Within PBE0-D3(BJ)/SMD//B3LYP-D4, the Si–F bond-breaking reaction in the aqueous acid hydrolysis of Si(OH)$_{3}$-F by H$_{3}$O⁺ (etchant 1 mol dm⁻³, 1 additional explicit solvent water, associative mechanism) (remark: this method missed its lab check; the change with temperature is unreliable; with so few waters the barrier may be far off) is found to have a log10 of the Eyring rate per bond in s⁻¹ (80 °C, 1 mol/L of etchant) of -5.4 and a log10 of the Eyring rate per bond in s⁻¹ (160 °C, 1 mol/L of etchant) of -3.4.